First-principles data

Crystal  Space group  Functional  Remark  Mixing energy relative to Nb₂CN and Nb₂SiN in the Amm2 structure [meV per atom]
Nb₆Si₂CN₃  Amm2  PET-MAD-S 1.6 (machine-learned potential)  doubtful: the cell and its end members may not have kept one structure  156.1